DFT results

PtCaAs (No. 187) was studied in DFT-r2SCAN, where its bulk resistivity at room temperature equals 25.2 μΩ-cm. Within DFT-PBEsol, BiLuSr2O6 (No. 12) is found to have a ΔH_f of -2.50 eV/atom. cadmium cyanamide (No. 166) (strained +2.4% in shear between [11-20] and [1-100]) was studied in PET-OMAD-S (machine-learned potential), where its min. optical phonon freq. at Γ (imag. as negative) equals 185.3 cm⁻¹. Within PET-OMat-S+D3(BJ) (machine-learned potential), ordered In0.125Ga0.875Sb (No. 160) is found to have a K_0 of 47 GPa. Sc4MoWN8 (F222) was studied in DFT-PBEsol, where its ΔH_f equals -1.19 eV/atom. PtRh2Ru (No. 119) was studied in WC (remark: doubtful: it includes the strain energy of another functional's geometry), where its ΔH_f equals 0.00 eV/atom. FeVNb (No. 74) (+1.2% (010) biaxial strain) was studied in PET-OMat-S (machine-learned potential) (remark: without LO-TO splitting), where its maximum zone-center phonon frequency (no LO-TO splitting) equals 353 cm⁻¹. V6Mo (R-3) (+1.5% biaxial strain in the (0001) plane) was studied in DFT-r2SCAN (remark: doubtful: two programs disagree under PBEsol), where its shortest bond length from V to its first coordination sphere equals 2.568 Å. SnSi2P3 (P1) was studied in HISS, where its calculated energy band gap equals 1.06 eV. Ga2Mg2S3Te2 (No. 164) (same cell size and shape as Mg2Al2S3Te2) was studied in HSE06+D3, where its mean nearest-neighbour (NN) spacing equals 2.427 Å and its average distance from the Ga site to its first coordination shell equals 2.187 Å. When unstrained Nb2O5 (B, C2/c) is measured, the refractive index is 2.64 (at 632.8 nm). Within DFT-r2SCAN, R-niobium pentoxide (No. 12) (ε_[001] = -3%, uniaxial) is found to have an ε_∞ (isotropic average) of 5.104 and a directionally averaged long-wavelength refractive index of 2.259. In the lab, unstrained FeB (Pnma) shows a band gap of 0 eV (a metal, no gap). Within DFT-PBEsol, FeB (Pnma) (on the lattice of VB) is found to have a calculated energy band gap of 0.00 eV. As measured, YNbO4 (C2/c) has a band gap of 4.1 eV. Within WC, yttrium niobate (No. 141) is found to have a calculated energy band gap of 4.00 eV. Within MACE-MPA-0 (machine-learned potential), Sn3HfZn4O12 (No. 2) is found to have a Voigt–Reuss–Hill shear modulus of 80.75 GPa, a polycrystalline Young's modulus (Hill) of 210.0 GPa, a highest Gamma-point phonon wavenumber of the calculated cell of 703.2 cm⁻¹, a Poisson's ratio from the Hill-averaged bulk and shear moduli of 0.300, a longitudinal sound velocity v_l (polycrystalline) of 6.295 km/s and a shear sound speed (polycrystalline) of 3.362 km/s. Within DFT-PBEsol, AuIr2Sc4 (No. 166) is found to have a bulk resistivity at room temperature of 17.7 μΩ-cm. AuPdYMg (No. 216) was studied in SevenNet-l3i5 (machine-learned potential) (remark: without LO-TO splitting), where its maximum zone-center phonon frequency (no LO-TO splitting) equals 200 cm⁻¹. Within r2SCAN0, HgCdMgTe3 (No. 44) is found to have a calculated energy band gap of 2.18 eV. Within DFT (LDA), NiLa2Si (No. 160) (same cell size and shape as La2NiGa) is found to have an average DOS within approximately ±0.2 eV of the Fermi level of 0.814 states/eV per atom and a mean magnitude of the group velocity on the Fermi surface of 2.781 10⁵ m/s. Within BEEF-vdW, AuScO2 (No. 166) is found to have a C13 of 93.13 GPa, a C33 of 321.9 GPa, a C44 of 19.70 GPa, a Poisson's ratio from the Hill-averaged bulk and shear moduli of 0.350, a longitudinal sound velocity v_l (polycrystalline) of 4.846 km/s and a shear sound speed (polycrystalline) of 2.325 km/s. Within DFT-PBEsol, Li2GeI4 (C2/m) (on the lattice of Li2SnI4) (remark: without LO-TO splitting) is found to have a maximum zone-center phonon frequency (no LO-TO splitting) of 290 cm⁻¹. Within HISS, RuPbTeO6 (No. 149) (+2% biaxial strain in (0001), no Poisson relaxation) is found to have a net magnetization of 0.22 Bohr magnetons per atom. Within PET-OMat-S (machine-learned potential), AlZnV4N2 (No. 187) is found to have a min. optical phonon freq. at Γ (imag. as negative) of 88.85 cm⁻¹. Within DFT-r2SCAN, Ir2W (No. 63) is found to have an EPC constant λ of 0.379 and an electron mean free path at 300 K of 7.461 nm. YHfInGa (F-43m) was studied in DFT-PBEsol (remark: without LO-TO splitting), where its maximum zone-center phonon frequency (no LO-TO splitting) equals 172 cm⁻¹. ordered Ta0.5Nb0.5OBr2I (No. 8) (ε_[001] = -0.8%, uniaxial) was studied in SevenNet-0+D3(BJ) (machine-learned potential) (remark: without LO-TO splitting), where its maximum zone-center phonon frequency (no LO-TO splitting) equals 334 cm⁻¹. AgMgS2O6 (No. 12) was studied in SevenNet-l3i5 (machine-learned potential), where its mean atomic volume equals 14.9 Å3/atom. Ga2PtRh3 (No. 10) (+3% biaxial strain in (001), no Poisson relaxation) was studied in AM05, where its average DOS within approximately ±0.2 eV of the Fermi level equals 0.794 states/eV per atom. Al4SrS7 (No. 15) (ε_[010] = -2%, uniaxial) was studied in DFT-r2SCAN, where its strain energy per atom equals 1.909 meV atom⁻¹ and its tension-positive uniaxial stress equals -1.255 GPa. CaMgPd2Si2 (P-3m1) was studied in MS2, where its average DOS within approximately ±0.2 eV of the Fermi level equals 0.399 states/eV per atom. Ag5In (R32) was studied in DFT-HSE06, where its calculated energy band gap equals 0.00 eV. Mg2BrI3 (Pm) (-3% uniaxial strain along [010]) was studied in MACE-MPA-0+D3(BJ) (machine-learned potential), where its mean atomic volume equals 32.1 Å3/atom. Within HISS, ordered HfZr0.5Ti0.5N (No. 38) is found to have an average DOS within approximately ±0.4 eV of the Fermi level of 0.321 states/eV per atom.